Sc5HfIr6 intermetallic [#71]
functional: r2SCAN meta-GGA
absorption of a small sphere in water (400 to 700 nm): 20 μm²/μm³
absorption of a small sphere in water (700 to 1350 nm): 5.2 μm²/μm³

molybdenum ruthenium silicide MoRuSi [#62]
functional: r2SCAN meta-GGA
quadrupole coupling size (Ru): 17.9 MHz
highest NQR line (Ru): 5.01 MHz
field gradient Vzz (Si): 1.57 ×10²¹ V/m²
field gradient's asymmetry (Si): 0.07

CaLa2Ag2Al7 intermetallic [#166]
functional: r2SCAN meta-GGA
field gradient Vzz (Ca): 1.21 ×10²¹ V/m²
field gradient's asymmetry (Ca): 0.00
quadrupole coupling size (Ca): 1.19 MHz
highest NQR line (Ca): 0.256 MHz
field gradient Vzz (La): -1.67 ×10²¹ V/m²
field gradient's asymmetry (La): 0.00

LaMg5Ga3 intermetallic [#63]
functional: r2SCAN meta-GGA
interband ε2 (0.5 eV): 74
interband ε2 (0.75 eV): 56
interband ε2 (1 eV): 53
interband ε2 (1.25 eV): 37
interband ε2 (1.5 eV): 32
interband ε2 (2 eV): 23

Hf2ZrPt intermetallic [#123]
functional: r2SCAN meta-GGA
states at the Fermi level per eV per atom of its element (Hf 5d): 0.89
states at the Fermi level per eV per atom of its element (Zr 4d): 0.66
states at the Fermi level per eV per atom of its element (Pt 5d): 0.19

BaMgPt [P4/nmm]
functional: r2SCAN meta-GGA
states at the Fermi level: 0.28 per eV per atom

lithium erbium yttrium selenide Li3Er2YSe6 [#12]
functional: r2SCAN meta-GGA
mean Bader charge (Li): 0.91 e
mean Bader charge (Er): 1.90 e
mean Bader charge (Y): 1.96 e
mean Bader charge (Se): -1.41 e

Y3Rh2Ir intermetallic [#123]
functional: r2SCAN meta-GGA
states at Fermi level with spin-orbit coupling: 0.37 per eV per atom
cohesive energy with spin-orbit coupling: 5.72 eV/atom

Y3Pt4Ga2 [C2/m]
functional: r2SCAN meta-GGA
volume: 20 Å³ per atom

KTl2NiBr6 [P21/c]
functional: r2SCAN+U+rVV10
band centre from the Fermi level (filled shells, Ni 3d): -3.85 eV
electrons per atom (filled shells, Br 4p): 5.4
band centre from the Fermi level (filled shells, Br 4p): -1.94 eV

Y2CrTiO6 [P21/c]
functional: HSE06 hybrid DFT
calculated least direct gap: 2.40 eV

struvite-type RbMgAsO4·6H2O
functional: r2SCAN+rVV10
mean electron effective mass: 0.51 electron masses

zirconium niobium nickel phosphide Zr4NbNi4P4 [#87]
functional: r2SCAN meta-GGA
states at the Fermi level: 0.66 per eV per atom

LaGe3 [Cmcm]
functional: r2SCAN meta-GGA
width of hyperbolic range: 0.00 eV
mean interband ε2 from 800 to 2500 nm: 36

AgAsO4 [#15]
functional: r2SCAN meta-GGA
shear modulus: 17.4 GPa
Young's modulus: 43.2 GPa
Poisson ratio: 0.25
density: 4.56 g/cm³
hydrostatic bulk modulus: 24.2 GPa
universal anisotropy index: 4.7

lanthanum ruthenium aluminum silicide La3RuAl3Si2 [#189]
functional: r2SCAN meta-GGA
field gradient Vzz (Si): -4.43 ×10²¹ V/m²
field gradient's asymmetry (Si): 0.00